gas-phase reaction Al(CH3CH(CH2)CH3)2Br → Al(CH3CH(CH2)CH3)(CH3CHCH2)Br + CH3; r2SCAN+rVV10//PBE0-D3(BJ) (remark: not checked against measurements); ΔH_r(T = 298 K) 285.6 kJ/mol
amorphous InGaZnO4 (cooled at 270 K/ps), O atom (bonded to 2 In and 1 Zn; to 2 In and 2 Zn without the defect; 2.99 Å from the defect) at an O vacancy holding one H (charge +1; as H on metal; the missing O was bonded to 1 In, 1 Ga and 2 Zn; nearest metals Zn at 1.6 Å, In at 2.2 Å, Zn at 2.6 Å, Ga at 3.1 Å and In at 3.4 Å); r2SCAN (remark: such values missed their lab check; a learned potential made the glass; includes a lasting rearrangement of the glass); ¹⁷O quadrupolar coupling constant C_Q 4.28 MHz; quadrupolar asymmetry parameter η_Q 0.87
cubic Rh in Fm3̄m, No. 225, vacancy-trapped nitrogen, N next to 5 Rh; RPBE on rescaled r2SCAN geometries (remark: not checked against measurements); ZPE-uncorrected E_bind(N_i–vacancy) with attraction taken as positive 0.83 eV; vacancy trap binding energy for the nitrogen interstitial (attraction positive, r2SCAN ZPVE included) 0.82 eV
monoclinic HfO2 in P21/c, interstitial C, net spin 1 μB at charge -3 and 0 μB at charge -4, in a metastable form at charge -4; r2SCAN (remark: one charge is never the lowest (negative U); the same atoms are lower as another defect; the host also self-traps holes; from an extrapolated curve; such barriers missed their lab check, and real ones can be far lower); classical hole-capture energy barrier from the crossing of the configuration-coordinate curves, initial charge -4 1.66 eV
LiC6 in P6/mmm; RPBE + Boltzmann transport (remark: the same calculation in r2SCAN missed its lab check); a-axis phonon-limited resistivity at 373 K 4.83 μΩ-cm; c-axis phonon-limited resistivity at 373 K 47.9 μΩ-cm; orientationally averaged phonon-limited resistivity at 373 K 6.90 μΩ-cm
Zr–O bond-breaking reaction between HF₂⁻ and Zr(OH)₃-OSi(OH)₃ (zirconium silicate in the cluster approximation) under aqueous conditions, 3 further explicit waters, etchant at 1 mol/L, a path on which the metal first binds the new group; ωB97M-V/SMD//B3LYP-D4 (remark: this method missed its lab check; includes the metal's uptake of water; the metal may hold too few waters; forms with a further bridge, which can be much lower, were left out); electronic energy of the third intermediate relative to the separated reactants (with the bond whole and a new group other than water on the metal) -167.0 kJ/mol; electronic energy of the fourth saddle point (Zr–O dissociation step) relative to the separated-reactant asymptote -149.4 kJ/mol; electronic energy ΔE of the product complex referenced to the free reactants -170.5 kJ/mol
amorphous Ga₂O₃, O atom (bonded to 3 Ga; 2.83 Å from the defect) (the higher in shift of 2 such) at an O vacancy holding one H (charge +1; as H on metal; the missing O was bonded to 3 Ga; nearest metals Ga at 1.8 Å, Ga at 2.0 Å, Ga at 2.9 Å, Ga at 3.0 Å and Ga at 3.4 Å); r2SCAN (remark: not checked against measurements; a learned potential made the glass; without the cell's charged background, about 0.2 eV higher per unit of positive charge; with the core hole its sign may differ); initial-state O 1s binding energy relative to the average for oxygen in the defect-free film -0.08 eV; defect-induced initial-state shift in the O 1s binding energy of the same atom 0.10 eV
rutile-phase TiO₂ containing 1 Bi in place of Ti and 1 F in place of O per 8 formula units, lowest arrangement found, stress-free, space group Cm, the ideal rutile cell's axes a ≤ b; LDA (remark: the same calculation in PBEsol on the r2SCAN+rVV10 structure missed its lab check); ε_∞ along a 6.53; relative permittivity at optical frequencies for E ∥ b 6.53; ε_∞ (E ∥ c) 7.76